First-principles data

formula	system	method	shortest bond from adsorbate C to surface Cu [Å]	largest change in Ni-C bond length on adsorption [Å]	largest change in C-C bond length on adsorption [Å]
Ni(MeCp)2 adsorbed on bare Cu(111)	not dissociated, surface concentration 1.14E14 cm-2	r2SCAN+rVV10	2.42	-0.029	0.014